Calculated properties

## rhombohedral tetraphosphorus nonaoxide (P4O9) (space group R-3c, no. 167)
HSE06 results
computed smallest direct band-gap energy E_g,dir: 7.00 eV
computed band gap in the presence of spin-orbit coupling: 6.92 eV

## orthorhombic Al4GeS7 (space group Pmn2_1, no. 31)
r2SCAN results
computed smallest direct band-gap energy E_g,dir: 3.07 eV

## La3CeO4Cl4 (space group Pmm2)
r2SCAN+U results
computed smallest direct band-gap energy E_g,dir: 1.64 eV

## monoclinic Mg2BiNa3O6 (space group C2/m, no. 12)
GW (G0W0@r2SCAN) results
computed smallest direct band-gap energy E_g,dir: 4.65 eV
QP renormalization factor Z_VBM: 0.75
CBM quasiparticle weight Z: 0.81
computed band gap in the presence of spin-orbit coupling: 4.54 eV
computed direct gap E_g,dir with spin-orbit coupling included: 4.66 eV

## triclinic WU3K2O12 (space group P-1, no. 2)
HSE06 results
computed smallest direct band-gap energy E_g,dir: 2.86 eV

## La2MnO6 (space group C2/c)
r2SCAN+U results
computed smallest direct band-gap energy E_g,dir: 0.57 eV

## orthorhombic lithium manganese arsenate (LiMnAsO4) (space group Pnma, no. 62)
HSE06 results
computed smallest direct band-gap energy E_g,dir: 3.90 eV

## trigonal HgBiNaF6 (space group P3, no. 143)
HSE06 results
computed smallest direct band-gap energy E_g,dir: 5.34 eV
computed band gap in the presence of spin-orbit coupling: 4.59 eV
computed direct gap E_g,dir with spin-orbit coupling included: 5.05 eV